Simulation summary

According to DFT-PBE, rhombohedral ordered LiTa0.5Nb0.5O3 [R-3, no. 148] has a calculated density of 5.870 g/cm³, a mean nearest-neighbor separation of 1.998 Å, a unit-cell parameter a of 5.210 Å, a c-axis lattice parameter of 13.85 Å, an average distance from Nb to its 6 nearest neighbors of 1.995 Å and an average distance from Ta to its 6 nearest neighbors of 1.999 Å. According to PBE0@PBE, the (110) surface of zinc-blende GaN [F-43m] (11.3 Å film) has an E_vac − E_VBM of 6.99 eV. Measurements on GaN (P63mc) find an ionisation energy of 7.5 eV (p-type; sum of electron affinity and band gap). At the DFT-HSE06 level, trigonal Cd2AsCl(11-20) [P3m1, no. 156] (6.6 Å thick film) shows a computed minimum direct energy gap of 1.738 eV. At the rVV10 level, monoclinic ordered GeS0.25Se0.75 [Pm, no. 6] shows a direction-averaged hole mass mh (harmonic mean) of 0.575 m_0, a polycrystalline shear modulus in the Voigt-Reuss-Hill approximation of 15.49 GPa, a Young's modulus (Voigt–Reuss–Hill average) of 39.33 GPa and an isotropic Poisson ratio (VRH) of 0.269. At the DFT (LDA) level, B1 ScN(001) (8.9 Å thick film) (remark: doubtful: it includes the strain energy of another functional's geometry) shows a surface energy of 1.52 J m-2. According to DFT-HSE06, a 2D slab of Si3H (Cl-terminated in place of the outermost H) has an E_vac − E_VBM of 6.16 eV. According to DFT-PBE, tetragonal BaHCl(100) [P4/nmm, no. 129] (11.1 Å thick film) has a slab thickness between the outermost nuclei of 8.972 Å and a smallest interatomic separation of 2.540 Å. According to DFT-PBE, rhombohedral LiGaTe2(11-20) [R3m, no. 160] (15.4 Å thick film) has a CBM depth below vacuum of 4.67 eV. At the PBE+D3 level, the (010) surface of SiO2 [Cc] (13.1 Å film) shows a CBM depth below vacuum of 4.96 eV. When SiO2 (phase not stated) is measured, the electron affinity is 0.9 eV. According to DFT (LDA), a 2D slab of monoclinic TiSnS4 [P2/m, no. 10] (1 ML) has a cleavage energy Ecl of 0.29 J m-2. According to rev-vdW-DF2, a 2D slab of rucklidgeite (PbBi2Te4) (layer count 2) has a CBM depth below vacuum of 4.63 eV. At the r²SCAN+SOC level, tetragonal ordered Hf0.5Zr0.5C(110) [P4/mmm, no. 123] (7.0 Å thick film) shows an electronic DOS in a window of about ±0.2 eV centered on the Fermi energy of 0.151 states/eV per atom. According to DFT-PBEsol, triclinic ordered RbAuI1.5Cl1.5 [P1, no. 1] has an electron effective mass m* of 0.15 m_0. According to PBE0@PBE, monoclinic ordered Hf0.5Zr0.5O2(001) [P21, no. 4] (15.6 Å thick film) has a computed minimum direct energy gap of 5.174 eV. At the DFT-r2SCAN level, a neutral Ta vacancy in Ta2NbN3 [R32] (24-atom cell) (remark: doubtful: the moment doesn't fit the electron count, so bands are partly filled on this k-mesh) shows a net spin magnetization integrated over the cell of 1.268 μB and a maximum site-projected spin moment of 0.102 μB. According to PBE+U, neutral interstitial Ti in monoclinic ordered Zr0.25Ti0.75O2 [Pm, no. 6] (24-atom supercell) has a computed largest gap near EF of 2.150 eV and a computed E_LUMO − E_HOMO of 0.578 eV. According to DFT-r2SCAN, tetragonal Cs5Sr2Sb3(100) [I4/mmm, no. 139] (8.8 Å thick film) has a WF of 2.09 eV. According to SevenNet-0+D3(BJ) (machine-learned potential), HfSSe [P3m1] has an average volume per atom of 22.5 A^3/atom. According to PBE+D3(BJ), a 2D slab of monoclinic CuGaI4 [C2/m, no. 12] (1 ML) has a WF of 4.96 eV. According to DFT-PBE, cubic Co3Fe(111) [Pm-3m, no. 221] (6.0 Å thick film) (remark: doubtful: it includes the strain energy of another functional's geometry) has a surface energy of 2.14 J m-2. According to DFT-PBE, trigonal Hg3SSeTe [P3m1, no. 156] has an average volume per atom of 31.5 A^3/atom. At the PBE+D3(BJ) level, a neutral vacancy on the Ga sublattice in monoclinic GaVTe4 [P2/m, no. 10] (24-atom supercell) shows a mean outward relaxation of the nearest neighbours around the defect of -0.133 Å and a max. displacement of host atoms of 0.256 Å. According to DFT-PBEsol, hexagonal ZnSnN2(11-20) [P-6m2, no. 187] (3.6 Å thick film) has a mean nearest-neighbor separation of 2.019 Å, a slab thickness between the outermost nuclei of 2.005 Å and a smallest interatomic separation of 1.976 Å. At the DFT-PBE level, trigonal LiGaSSe [P3m1, no. 156] shows an average volume per atom of 18.3 A^3/atom.